Simulation summary

| Formula | System | Functional | Remark | Result |
|---|---|---|---|---|
| amorphous phase of In-Ga-Zn-O with 4:1:1 cation stoichiometry | O atom (of a hydroxyl; neighbours Ga at 1.96 Å (which has 4 O), In at 2.28 Å (5 O), In at 2.35 Å (5 O); H at 0.972 Å; 0.97 Å from the defect) at interstitial H (charge +1; as a hydroxyl; nearest metals Ga at 2.4 Å, In at 2.7 Å, In at 2.7 Å, Ga at 2.9 Å and Ga at 3.1 Å), broadened by 1 eV, energy scale aligned to the experimental peak of ZnO | r2SCAN with a full core hole | not checked against measurements; a learned potential made the glass | cross section at the 1st of 2 maxima in the O K-edge NEXAFS spectrum 1.61 Mb; σ_abs at O K-edge peak 2 of 2 1.04 Mb |
| amorphous InGaZnO4 (cooled at 3 K/ps) | O atom (neighbours Ga at 1.85 Å (which has 5 O), Zn at 2.08 Å (4 O), In at 2.16 Å (6 O), In at 2.19 Å (6 O)), defect-free, quenched sample 4, 1 eV broadening, energy scale calibrated to ZnO's measured peak | r2SCAN with half a core hole | not checked against measurements; a learned potential made the glass | cross section at the 1st of 3 maxima in the O K-edge NEXAFS spectrum 1.29 Mb; σ_abs at O K-edge peak 2 of 3 1.02 Mb; oxygen K-edge X-ray absorption cross section at peak 3 of 3 0.58 Mb |
| amorphous phase of In-Ga-Zn-O with 4:2:3 cation stoichiometry | O atom (neighbours Ga at 1.93 Å (which has 5 O), Zn at 2.02 Å (5 O), In at 2.24 Å (6 O), In at 2.26 Å (6 O)), non-defective cell, melt-quench realization 2, spectrum broadened by 1 eV, photon energies calibrated using the experimental ZnO peak | r2SCAN with half a core hole | not checked against measurements; a learned potential made the glass | cross section at the 1st of 2 maxima in the O K-edge NEXAFS spectrum 0.96 Mb; σ_abs at O K-edge peak 2 of 2 1.12 Mb |
| amorphous phase of In-Ga-Zn-O with 10:1:1 cation stoichiometry | O atom (neighbours In at 2.11 Å (which has 5 O), In at 2.23 Å (6 O), In at 2.25 Å (5 O), In at 2.42 Å (5 O); 2.62 Å from the defect) at an O vacancy (charge 0; the missing O was bonded to 3 In; nearest metals In at 1.8 Å, In at 1.8 Å, In at 3.0 Å, In at 3.2 Å and In at 3.5 Å), broadened by 1 eV, energy scale aligned to the experimental peak of ZnO | r2SCAN with a full core hole | not checked against measurements; a learned potential made the glass | cross section at the 1st of 3 maxima in the O K-edge NEXAFS spectrum 1.10 Mb; σ_abs at O K-edge peak 2 of 3 0.71 Mb; oxygen K-edge X-ray absorption cross section at peak 3 of 3 0.72 Mb |